Simulation summary

We ran r²SCAN+rVV10 with HSE06 band edges on a Fe dopant on a Zn site (FeZn) in Sr2ZnBiP (space group P2_1/m, no. 11) and found that its ZPL energy for hole capture by the -1 charge state is 0.65 eV, its lattice reorganization energy λ (h⁺ capture, initial q = -1) is 0.19 eV, its mean phonon energy of the q → q + 1 hole-capture transition with q = -1 is 20 meV, its lower bound on the Huang–Rhys factor S for hole capture in charge state -1 is 9.4, its ΔEb (classical, nonradiative hole capture, q = -1) is 0.30 eV and its emission maximum assuming radiative hole capture by a center of charge -1 is 0.47 eV.

When a H interstitial (H_i) in Zn4(P2S6)3 (space group C2/m, no. 12) is calculated with r²SCAN+rVV10 with HSE06 band edges, the ZPL energy for hole capture by the -1 charge state is 1.45 eV, the lattice reorganization energy λ (h⁺ capture, initial q = -1) is 0.59 eV, the emission maximum assuming radiative hole capture by a center of charge -1 is 0.86 eV and the emission linewidth at 300 K for hole capture by the -1 charge state is 0.47 eV.